Simulation summary

ruthenium metal in Fm-3m, No. 225, Ir_Ru at the ISF on the (111) plane / r2SCAN (VASP) (remark: not checked against measurements) / segregation energy at the site closest to the fault plane (negative = bound): 0.182 eV / E_seg at the most stable site near the fault, negative for binding: -0.001 eV
Si3H8_ads → SiH3SiH2_ads + SiH3_ads step on the Ru/Si-terminated surface of CsCl-type RuSi(110) / rev-vdW-DF2 (remark: this method missed its lab check; an adsorbate has partly split; the barrier may be too low, as DFT didn't follow the whole path; it probably has a faster way to split) / E_TS − E_IS, with the adsorbed reactant as initial state: 1.17 eV